First-principles data

- 3C-SiC (space group F-43m, no. 216), interstitial Al (Al_i), charge +3: r2SCAN onsite force constant Φii of the aluminum atom along any direction 31.2 eV/Å²
- c-In2O3, substitutional Al impurity at the In site (Al_In), S6-symmetric In site, charge +2: PBEsol (remark: rough, as an atom is too loosely held to be harmonic) smallest eigenvalue of the on-site force-constant matrix of Al 8.2 eV/Å², Al self-force constant in the principal direction of intermediate stiffness 17.8 eV/Å², Al self-force constant along the stiffest principal axis 23.0 eV/Å²